Simulation summary

| crystal | case | theory | remark | ZPL (h⁺ capture at q = -1) [eV] | Franck–Condon relaxation energy on hole trapping by the -1 charge state [eV] | PL band width W(300 K) for hole capture by the -1 state [eV] |
|---|---|---|---|---|---|---|
| zinc-blende InP | point defect Fe(In) | r2SCAN+rVV10 with HSE06 band edges | this method missed its lab check on levels | 0.92 | 0.11 | 0.18 |